Calculated properties

HSE06-D3(BJ)//r2SCAN+rVV10 with a ωB97M-V cluster correction gives the reaction (O)2BCl* + H2O → (O)2B(OH)* + HCl (co-reactant's ligand exchange; following O-H* + BCl3 → O-BCl2* + HCl and then O-H* + O-BCl2* → (O)2BCl* + HCl; the grafted B is bonded to two O of the surface) on amorphous SiO2 with 4.1 OH per nm² (1.45 nm² cell) (remark: not checked against measurements; one patch of a glass that a learned potential made) an adsorption energy before reaction (negative if bound) of -0.42 eV, a reaction energy (from the separated reactants to the separated products) of -0.42 eV, a reaction energy (from the separated reactants to the adsorbed products, before desorption) of -0.70 eV and a desorption energy of the gaseous product of 0.28 eV. r²SCAN gives gallium on the hafnium site near the interface of a-HfO2 on a-InGaZn4O7 (6.0 Å deep in the a-HfO2 layer measured from interface 2, bonded to 6 O) (remark: one site in one model; one charge is only metastable; the glass itself may hold the carrier; involves a charge at which the stack's own anions bond to each other; the same calculation in HSE06 missed its lab check) a transition level above valence band of amorphous InGaZn4O7 (+2/+1) of -0.83 eV. PBEsol on r2SCAN+rVV10 geometries gives a Pca2_1 HfO2 (101) slab in vacuum (4 cation layers) (polar c axis, 1 O²⁻ moved from the negative face to the positive face per 1×2 surface supercell of 73 Å²) (remark: not checked against measurements; the bare film is only metastable; it may have no barrier to the lower form; only metastable) an energy change from the bare film (per pair of charges put on the faces, negative if favorable) of -0.580 eV. RPBE//rev-vdW-DF2 gives the reaction Ru(C6H6)(tmm)* → Ru(cyclo[CCHCHCHCHCH])(tmm)* + H* on Ru(0001) precovered with 10.1 O per nm² (1.59 nm² cell, tmm: trimethylenemethane) (remark: any barrier to entering the layer is left out) an energy of the transition state relative to the gas-phase reactant of 1.66 eV. HSE gives Ni(i) in B1 magnesium monoxide (in the lowest-lying minimum on its diffusion path) (remark: a rival form or path lies close; not checked against measurements) a relaxation volume (charge +2, Fermi level at the valence band top) of 23.5 Å³ and a relaxation volume (charge +2, Fermi level at the conduction band bottom) of 44.2 Å³. RPBE on r2SCAN geometries predicts that In on Mo's site in MoC [P-6m2] (remark: not checked against measurements) has a solution energy (against bulk In and bulk Mo) of 5.24 eV. ωB97M-V/C-PCM//B3LYP-D4 predicts that the aqueous cleavage of the Si-H bond of SiH3-H by OH⁻ with N(CH3)4⁺ (3 further explicit waters, etchant at 1 mol/L, its parts already together, associative path) (remark: this method missed its lab check; the change with temperature is unreliable; rough, as its top isn't a saddle) has a log10 of the Eyring rate per bond in s⁻¹ (80 °C, 1 mol/L of preassociated etchant) of 4.8. r²SCAN gives a Zn atom (bonded to 3 O; to 4 O without the defect; 1.45 Å from the defect) at an O vacancy (charge 0; the missing O was bonded to 4 Zn; nearest metals Zn at 1.4 Å, Zn at 1.4 Å, Zn at 1.7 Å, Zn at 3.1 Å and Zn at 3.4 Å) in amorphous Ga-Zn oxide (Ga:Zn = 1:2) (remark: such values missed their lab check; a learned potential made the glass) a quadrupole coupling C_Q of ⁶⁷Zn of 14.6 MHz and a field-gradient asymmetry η of 0.19. a mean-field microkinetic model on r2SCAN+rVV10//rev-vdW-DF2 (worse than guessing on published processes) predicts that thermal ALD of Ni on an Ni(111) substrate with sequential NiCp(NO) and N2H4 exposures, NiCp(NO) first (doses: 10 Pa for 2 s then 100 Pa for 10 s, with 5 s purges) (remark: this model missed its lab check; the model has no sink for the precursor's carbon, so any that stays limits growth; no sign that the precursor is stable; saturation is unsure, as dense layers rebuild the surface) has a highest temperature of the ALD window (scanned from 50 to 400 °C) of 400 °C. optB86b-vdW gives a parallel-oriented InS-on-SnSe2 heterobilayer (GaSe-type InS), AbC-BccB (stacking notation starts at the bottom, capitals mark anions, common in-plane lattice imposed on the layers) (remark: not checked against measurements) an electrostatic potential step (vacuum above minus below) of 5.4 mV, an interlayer shear mode of rigid layers of 14.5 cm-1 and an interlayer breathing mode of rigid layers of 27.1 cm-1. spin-polarized r2SCAN+rVV10 on geometries relaxed without spin gives a ferroelectric Pca2_1 Hf0.5Zr0.5O2(001) film sandwiched between Ti-terminated TiN(111) electrodes under short-circuit conditions (8 cation planes thick, ordered alloy, rock-salt TiN strained to fit the film, abrupt single-domain model, polarization counted from cubic fluorite, with 1/2 O removed and 1/2 N added for each outermost cation at its top interface, polarized toward the top interface) (remark: not checked against measurements; the film became distorted at an interface; the reference film became distorted at an interface; includes any change in the interface's reconstruction) an energy change from the stoichiometric interface (relative to O2 and N2 at 0 K, uncorrected) of 1.80 eV per O replaced. PBEsol ΔSCF on r2SCAN+rVV10 geometries predicts that a Cl atom (bonded to Si, and to Ge of the surface) of intact adsorbed Si2Cl6 on unpassivated germanium (100) in the p(2×2) tilted-dimer structure (adsorbate coverage of 0.78 per nm²) (remark: not checked against measurements; at best metastable, as a reacted form is lower) has a core-level Cl 2p3/2 binding-energy shift (relative to Cl bonded to Si in gaseous Si2Cl6) of -2.10 eV. rev-vdW-DF2 gives the band of the antisymmetric deformation of CH3 bonded to N (mixed with the antisymmetric deformation of CH3 bonded to C; 6 modes per cell) at the reacting site after the step N-H* + Hf(NEtMe)4 → N-Hf(NEtMe)3* + HNEtMe on 2×1-reconstructed (100) face of silicon with each row consisting of identically oriented NH2–Si–Si–H dimers (cell area 1.2 nm²) (remark: the product may have lower forms) a harmonic wavenumber (intensity-weighted mean) of 1435 cm-1. RPBE//rev-vdW-DF2 gives the ZrCl2* → ZrCl* + Cl* step on Al-terminated D0₂₃-ZrAl3(110) an activation barrier from the adsorbed reactant of 0.65 eV. B2GP-PLYP-D3(BJ)//ωB97X-D3(BJ) predicts that the gas-phase ion-pair formation e⁻ + Cr(CO)5(OH2) → Cr(CO)5⁻ + H2O⁺ + e⁻ (remark: not checked against measurements; spin-contaminated) has a thermochemical threshold energy at 0 K of 11.56 eV. LAK on r2SCAN geometries predicts that an In atom (bonded to 6 O at 2.09 to 2.39 Å) in a-In-Ga-O (cation ratio In:Ga = 1:2) (pristine structure from quench run 4) (remark: such values missed their lab check, which had only other elements; a learned potential made the glass) has a quadrupole coupling C_Q of ¹¹⁵In of 222 MHz. HSE gives Sr(Zr)-Nb(Zr) in monoclinic zirconium(IV) oxide [P2_1/c] (charge 0, spin 1/2, about C1 symmetry, nucleus: Zr with 7 O at 1.98 to 2.49 Å, 2.1 Å from the atom with the most spin) (remark: this charge is never the stable one) a quadrupole coupling eQVzz/h of ⁹¹Zr of -53.1 MHz, a field-gradient asymmetry η of 0.12, a net spin on the atom (in its Voronoi cell) of -0.015 electrons, a net s spin on the atom (in its PAW sphere) of -0.003 electrons and a net d spin on the atom (in its PAW sphere) of -0.011 electrons. r²SCAN gives an O atom (bonded to 1 In, 1 Ga and 1 Zn; 3.50 Å from the defect) at an O vacancy holding one H (charge -1; as H on metal; the missing O was bonded to 2 In and 2 Zn; nearest metals Zn at 1.7 Å, Zn at 1.9 Å, In at 2.4 Å, Zn at 2.5 Å and Ga at 3.2 Å) in amorphous mixed oxide of indium, gallium and zinc in the atomic proportions 3:1:1 (remark: such values missed their lab check; a learned potential made the glass; it may ionize in a larger cell; metals trap two of the electrons, and in HSE06 such forms are almost never as stable as charge +1; includes a lasting rearrangement of the glass) a quadrupole coupling C_Q of ¹⁷O of 4.42 MHz and a field-gradient asymmetry η of 0.31. HSE gives a missing nitrogen atom with 2 added fluorine atoms near the Al0.25Ga0.75N(0001)/Al2O3 interface (d = 1.5 Å into Al0.25Ga0.75N, interface 1: Ga-polar Al0.25Ga0.75N(0001)/Al2O3) (remark: one site in one model) a net spin moment (charge state -1) of 0.00 μB. rev-vdW-DF2 with HSE06 band edges gives Pb(Al) in monoclinic Al7BN8 [Cm] (ordered alloy, Wyckoff position 4b coordinated by 4 N atoms at 1.90 Å on average, using elemental reservoirs) (remark: not checked against measurements) a formation energy with Fermi level in mid gap of 6.31 eV and a most stable charge with Fermi level in mid gap of 1 e. r2SCAN ΔSCF gives a Ta atom (bonded to 5 N at 2.08 to 2.75 Å and 1 Cl at 2.48 Å; bonded to the added Cl; in the electrode's outer plane) at Cl on O's site (2.2 Å into the monoclinic HfO2(001) from the electrode's outer plane) in a stack of TaN–monoclinic HfO2–TaN junction with all three layers (001)-oriented (remark: atoms' shifts narrowly missed their lab check; one small model of the interface; the stack has a lower, rebuilt form) a core-level Ta 4f binding-energy shift (relative to the same atom without the defect) of -0.15 eV. DD-r2SCAN gives Be on C's site next to O on C's site in C [Fd-3m] (in its lowest form at each charge) a transition level above valence band (-1/-2) of 4.82 eV, a pressure coefficient of the transition level's height above the valence band (-1/-2) of 4 meV/GPa and a pressure coefficient of the transition level's depth below the conduction band (-1/-2) of 1 meV/GPa. HISS + transition-state theory with a kT/h prefactor predicts that a regular As-As bond near the interface of Al2O3 on As-terminated GaAs(001) (1.0 Å into the GaAs from interface 1, the upper As-terminated (001) face of GaAs against Al2O3, total charge 0, reaction: As-As + NH3 → As-NH2 + H-As) (remark: one path at one site in one model; not checked against measurements) has a log10 of the zero-point-corrected forward rate per second (at 125 °C) of -14.9 and a log10 of the zero-point-corrected forward rate per second (at 400 °C) of -3.3. DD-r2SCAN gives a vacancy of In next to interstitial H in InGaZnO4 [P2/m] (with its cations ordered, on the In site with 6 O neighbours at a mean 2.19 Å, net spin 1 μB at charge -1 and 0 μB at charge -2) (remark: such barriers missed their lab check, and real ones can be far lower) a classical capture barrier from the configuration-coordinate curves (electron capture at charge -1) of 0.13 eV, a Marcus capture barrier (electron capture at charge -1) of 0.17 eV and a Marcus capture barrier (hole capture at charge -2) of 0.10 eV. rev-vdW-DF2 gives the band of the twist of CH2 bonded to two Mo and N (one mode per cell) at the reacting site after the step NMe2* → MeN=CH2* + H* (earlier: NMe2 is adsorbed alone) on bare Mo(110) (1.1 nm² cell) (remark: not checked against measurements; the product may have lower forms) an infrared intensity (per cell, field normal to the surface) of 2.4 km/mol. r²SCAN predicts that N(O) in ordered Hf0.5Zr0.5O2 [Pc] (O position, neighbour shell 2 Hf + 2 Zr averaging 2.19 Å, spin moment 1 μB at q = +4, 0 μB at q = +3) (remark: it has rearranged away from the named sites; one charge is never the lowest (negative U); the host also self-traps holes; such energies were too low in their lab check) has a vertical photoionization energy (hole release from charge +4) of 1.69 eV. r2SCAN+rVV10 predicts that one Kr atom in amorphous GeS2 (at one cell's lowest site, centred 3.81 Å from the nearest atom of the undisturbed glass, closest contact Kr to S 3.82 Å, at rest) (remark: a learned potential made the glass) has a Bader charge of Kr of -0.01 e, a largest displacement of an atom of the glass of 0.04 Å and a strain energy of the glass of 0.00 eV. r2SCAN+rVV10 gives an N atom (bonded to C and W) of intact adsorbed W(NtBu)2(NMe2)2 on pristine Cu(111) (adsorbate coverage of 0.67 per nm²) a bond length N-C of 1.44 Å, a bond length N-W of 1.76 Å and a height above the adsorbate-free surface's top heavy atom of 4.4 Å. HSE06 ΔSCF on r2SCAN+rVV10 geometries gives an O atom (in a molecule with no bond to the surface; bonded to H and O; donating an H bond to N; one of 2 alike) of intact adsorbed H2O2 on NH2/NH-terminated β-Si3N4(0001) with 6.0 NH2 nm⁻² and 6.0 NH nm⁻² (adsorbate coverage of 0.67 per nm²) (remark: not checked against measurements; less sure, as electrons probably drifted into a level that the hole pulls down) a core-level O 1s binding-energy shift (relative to O bonded to H and O in gaseous H2O2) of -4.07 eV. DD-RSH-CAM gives Ga(Si) in zircon (ZrSiO4) (remark: the carriers may be the host's own; a charge may not be stable; this method missed its lab check) a transition level above valence band (+1/0) of 1.51 eV and a transition level below conduction band (+1/0) of 6.49 eV. r2SCAN+rVV10 gives the reaction H2S(g) → SH* + H* (dissociative adsorption; SH goes to the Al atom and H to the As atom) at two bonded surface atoms (bare Al and bare As) on clean AlAs(110) slab (1.36 nm² supercell) a change in the cell's outward dipole (at the transition state, from the surface before the step) of -0.02 e Å and a change in the cell's outward dipole (with the products adsorbed, from the surface before the step) of -0.17 e Å. r²SCAN gives a Ga atom (bonded to 5 O; 3.50 Å from the defect) at an O vacancy (charge 0; the missing O was bonded to 3 Ga; nearest metals Ga at 1.3 Å, Ga at 1.4 Å, Ga at 3.0 Å, Ga at 3.2 Å and Ga at 3.5 Å) in a-Ga-Zn-O (cation ratio Ga:Zn = 5:1) (remark: such values missed their lab check; a learned potential made the glass; includes a lasting rearrangement of the glass) a quadrupole coupling C_Q of ⁷¹Ga of 10.4 MHz and a field-gradient asymmetry η of 0.80.